First-principles data

We ran r²SCAN on orthorhombic CaNiRh (Imma, no. 74) and found that its B0 is 114 GPa.
When monoclinic GaAlCrF₆ (C2, no. 5) is calculated with r²SCAN+U, the B0 is 32 GPa.